Task: estimate the DFT-r2SCAN result for Si substituting for Ga (site 6 of 7) in Ga7P6As (R3m) (1 in 21).
Answer: lattice constant a 3.873 Å, lattice constant c 66.35 Å, mean distance from the doped site to its 4 nearest neighbours 2.312 Å and change in volume per atom -0.263 %

Task: estimate the DFT-r2SCAN result for the Sn_Sb defect in Zr5FeSb3 (P63/mcm, hexagonal) (1 out of 12).
Answer: density of states within about 0.4 eV of the Fermi level 0.609 states/eV per atom, spin polarisation near the Fermi level 6.20 %, net spin moment of the cell 6.318 μB and largest spin moment on one atom 2.451 μB

Q: What does r²SCAN+rVV10 give for Pt substituting for Pd in Pd3In7 (Im-3m) (1 in 12)?
A: The substitution energy is -0.22 eV.

Task: estimate the PBEsol+DMFT result for NiPt7Sn8 (P-3m1, trigonal).
Answer: calculated band gap 0.00 eV